Calculated properties

formula & system & method & remark & defect level (+1/0) above EV of 4H-SiC [eV] \\
\hline
C dangling bond (backed by three Si, a C adatom over a second-layer C) near the interface of SiO2 on the polar faces of 4H-SiC & 0.4 Å into the amorphous SiO2 from interface 1, the Si face, (0001), of 4H-SiC against SiO2 & r2SCAN & one site in one model; the same calculation in HSE06 missed its lab check & 2.00 \\